Simulation summary

## Si(100)-(2×1), with one H on each dimer atom, Zr atom (in Cl3Zr; bonded to 3 Cl, and to Si of the surface) of the adsorbed product of the step Si-H* + ZrCl4 → Si-ZrCl3* + HCl, coverage 0.85 per nm²
r2SCAN ΔSCF on r2SCAN+rVV10 geometries results
remark: not checked against measurements; the product may have lower forms; less sure for a transition metal in a compound
Zr 3d5/2 XPS shift due to initial-state effects, relative to Zr with 4 bonded Cl neighbors in ZrCl<sub>4</sub> vapor: -0.64 eV